Computed values

Task: estimate the r2SCAN result for Mg2Ir5SnSi2 (space group P4/mbm).
Answer: V/N 15 A^3/atom

Task: estimate the r2SCAN result for Sc3CoSn3 (space group C2/m).
Answer: density of states at the Fermi level 0.63 per eV per atom

Q: What does r2SCAN give for Ti4InGa5 (space group P4/m)?
A: The average Bader volume of Ti is 12.0 Å^3, the average Bader volume of In is 22.1 Å^3 and the average Bader volume of Ga is 18.4 Å^3.

Task: estimate the r²SCAN+rVV10 result for RbNaAgAs (space group P21/m).
Answer: effective hole mass parallel to b 0.70 m_0, m* of holes at 7° from the normal to (001) 1.7 m_0 and hole band mass in a direction inclined at 7° to [100] 1.7 m_0

Task: estimate the r2SCAN result for Sr4NiRuO8 (space group Cmmm).
Answer: avg. spin mag. moment per Ni (own + induced) 0.91 μB and avg. spin mag. moment per Ru (own + induced) 3.07 μB

Q: What does HSE06 give for Cs2LiScBr6 (space group R-3m)?
A: The theoretical bandgap is 4.4 eV.

Task: estimate the r2SCAN result for PrAuSn (space group P63/mmc).
Answer: ΔEf -0.9 eV/atom

Task: estimate the r²SCAN+rVV10 result for Sc(NO3)2(OH)·3H2O (space group P-1).
Answer: elastic constant C45 -1.8 GPa, elastic constant C46 -0.1 GPa and elastic constant C56 -5.7 GPa

Task: estimate the r²SCAN+rVV10 result for Cu2AsTe4 (space group P-42m).
Answer: bare plasma frequency ωpl 2.90 eV, Fermi-surface rms average of vF 4.11 ×10⁵ m/s, resistivity–mean free path product (ρλ) 24.8 ×10⁻¹⁶ Ω m², minimum plasma frequency 2.61 eV, max. plasma freq. 3.04 eV and best-axis ρλ 23.3 ×10⁻¹⁶ Ω m²

Task: estimate the r2SCAN result for Mg3Rh4In (space group R-3m) (remark: metallic, and in good metals electrons carry most of the heat).
Answer: ratio of bulk modulus to shear modulus 1.99, speed of sound (longitudinal) 5.34 km/s, transverse sound velocity 2.93 km/s, Debye sound velocity vD 3.27 km/s, Debye temperature 393 K and minimum lattice thermal conductivity 1.0 W/m·K

Q: What does r²SCAN+rVV10 give for PbRuF7 (space group P-1)?
A: The Ru-projected spin moment magnitude from a calculation with spin-orbit coupling is 1.59 μB.

Q: What does HSE06 give for RbNaF2 (space group P4/nmm)?
A: The theoretical Eg (direct) is 7.77 eV and the theoretical electronic band gap Eg with SOC included is 7.74 eV.

Q: What does r2SCAN give for Fe3CoNi2 (space group Cmmm)?
A: The ⟨q_Bader⟩(Fe) is 0.33 e, the ⟨q_Bader⟩(Co) is -0.24 e and the ⟨q_Bader⟩(Ni) is -0.37 e.

Task: estimate the r²SCAN+rVV10 result for K2SeS2 (space group Cmc21).
Answer: theoretical Eg (direct) 1.34 eV

Task: estimate the HSE06 result for Rb3PaF8 (space group I4/mmm).
Answer: theoretical Eg (direct) 6.79 eV, theoretical electronic band gap Eg with SOC included 6.60 eV and theoretical direct band gap with SOC 6.60 eV

Q: What does r²SCAN+U give for La4NiCo3O12 (space group P-1)?
A: The distance to the convex hull is 2 meV/atom and the theoretical density is 7.10 g/cm³.